DFT results

CdZnGe2P4 (I-4) by r²SCAN+rVV10, from the elastic constants → longitudinal elastic wave velocity of the polycrystalline aggregate 5.67 km/s, transverse elastic wave velocity vt of the polycrystalline material 3.22 km/s, elastic Debye temperature 383 K